First-principles data

At the ωB97X-D3(BJ) level, the gas-phase protolysis SiCl(CH3)3 + HCl → SiCl2(CH3)2 + CH4 shows a r(Si–C) of the reacting bond in the first reactant of 1.86 Å, a BO_Mayer(Si–C) of the reacting bond in reactant 1 of 1.15, a Hirshfeld charge q_Si in reactant 1 of 0.39 e, a R_H–Cl (reacting bond in reactant 2) of 1.28 Å and a Mayer bond order in reactant 2 of the H–Cl bond involved in the reaction of 0.99.
At the ωB97X-D3(BJ) level, gaseous SiMe(OH)2 (name: dihydroxo(methyl)silicon) shows a Si-C internuclear distance of 1.871 Å, a minimum Si–O distance between central atom and ligand of 1.651 Å, a longest Si–O distance from the central atom to a ligand of 1.662 Å, a smallest ∠(C–Si–O) of 105 deg, a θ_max(C–Si–O) of 112 deg and an oxygen–silicon–oxygen angle of 107 deg.
At the B3LYP-D4/C-PCM level, the second transition state in the aqueous cleavage of the Si-C bond of Si(OH)3-CH3 (a cluster model of a low-k organosilicate) by water (helped by ethylenediamine) (3 further explicit waters, etchant at 1 mol/L, associative path; at this point: Si-C breaks and H transfer) shows a Si–C distance to the leaving group of 2.783 Å and an imaginary frequency (absolute value) of 297 cm⁻¹.
At the ωB97X-D3(BJ) level, the transition state of the gas-phase ligand exchange Si(CH3)3(N(CH3)2) + Zn(C2H5)2 → Si(CH2CH3)(CH3)2(N(CH3)2) + Zn(C2H5)(CH3) (singlet path) shows a Si···C separation in the bond undergoing cleavage of 2.05 Å, a bond order (Mayer) of the Si–C bond undergoing cleavage of 0.88, a Zn···C separation in the bond undergoing cleavage of 2.36 Å, a bond order (Mayer) of the Zn–C bond undergoing cleavage of 0.24, a forming Si–C bond length of 2.09 Å and a Mayer bond order of the incipient Si···C bond of 0.81.
At the B3LYP-D4/C-PCM level, the first transition state in the aqueous cleavage of the Si-C bond of Si(OH)3-CH2NH2 (a cluster model of a low-k film, as made or after a plasma) by OH⁻ (3 further explicit waters, etchant at 1 mol/L, associative path; at this point: Si-O forms) shows a Si–C distance to the leaving group of 1.913 Å, an imaginary frequency (absolute value) of 202 cm⁻¹, a forming Si–O bond distance of 2.254 Å and a bond angle between the attacking and departing groups of 83 deg.
At the ωB97X-D3(BJ) level, gaseous Si(vinyl)2⁺ (doublet, cation of: divinylsilicon) shows a centre-to-ligand Si–C distance of 1.807 Å and a carbon–silicon–carbon angle of 123 deg.
At the B3LYP-D4/C-PCM level, aqueous Si(OH)3-C≡CH (reactant, before attack at the bond written as a dash) shows a Si–C distance to the leaving group of 1.821 Å.
According to B3LYP-D4/C-PCM, the first intermediate in the aqueous cleavage of the Si-C bond of Si(OH)3-C≡CH (a cluster model of a low-k film, as made or after a plasma) by HF2⁻ (3 further explicit waters, etchant at 1 mol/L, associative path; at this point: adduct) has a Si–C distance to the leaving group of 1.857 Å, a Si–F bond distance (new bond) of 1.749 Å and an angle between the newly formed bond and the leaving-group bond of 89 deg.
According to B3LYP-D4/C-PCM, the intermediate in the aqueous cleavage of the Si-C bond of Si(OH)3-CH3 (a cluster model of a low-k organosilicate) by water (helped by ethylenediamine) (3 further explicit waters, etchant at 1 mol/L, associative path; at this point: adduct) has a Si–C distance to the leaving group of 1.891 Å.
At the ωB97X-D3(BJ) level, gaseous SiMe2(SiH3)⁺ (singlet, cation of: dimethyl(silyl)silicon) shows a centre-to-ligand Si–C distance of 1.827 Å, an interatomic distance d(Si-Si) of 2.346 Å, a C-Si-C angle (at the central atom) of 117 degrees, a smallest C-Si-Si angle (at the central atom) of 121 degrees and a largest C-Si-Si angle (at the central atom) of 123 degrees.
At the ωB97X-D3(BJ) level, the transition state of the gas-phase ligand exchange Ga(CH3)3 + SiH2Cl2 → Ga(CH3)2Cl + SiH2ClCH3 (singlet path) shows a forming Si–C bond length of 2.11 Å and a Mayer bond order of the incipient Si···C bond of 0.75.
According to ωB97X-D3(BJ), the initial complex of SiCl(CH3)3 with AlH3 on the gas-phase ligand-exchange pathway to SiHCl(CH3)2 + AlH2(CH3) (S = 0) has a Si-C internuclear distance for the bond broken in going from reactants to products of 1.85 Å, a Mayer bond order of the Si–C bond broken in the reaction of 1.18, an Al-H internuclear distance for the bond broken in going from reactants to products of 1.60 Å, a Mayer bond order of the Al–H bond broken in the reaction of 0.92, a Si–H distance (bond formed in the reaction) of 3.40 Å and a silicon-hydrogen bond order from Mayer analysis for the bond that the reaction forms of 0.00.